Calculated properties

r2SCAN+rVV10 run on bare α-Al2O3(0001), I atom (bonded to Al of the surface) of reacted TiI4 (split into I3Ti (on Al and O) and I (on Al)), coverage 0.73 per nm² (remark: other products may be lower) finished: length of the I-Al bond to the substrate = 2.55 Å, z coordinate relative to the highest non-hydrogen atom of the slab without adsorbate = 3.0 Å